Computed values

compound	symmetry	case	theory	remark	isotropic component of the ¹⁷⁷Hf hyperfine tensor [MHz]	dipolar ¹⁷⁷Hf hyperfine coupling constant T (A∥ = a_iso + 2T) [MHz]
monoclinic HfO2	P21/c	Mo on Hf's site, charge +1, spin 1/2, about C1 symmetry, nucleus: Hf with 7 O at 2.03 to 2.24 Å, 3.29 Å from the atom with the most spin	HSE06 hybrid DFT	hardly checked against measurements for such a metal; the isotropic part lacks core polarization	9.05	0.51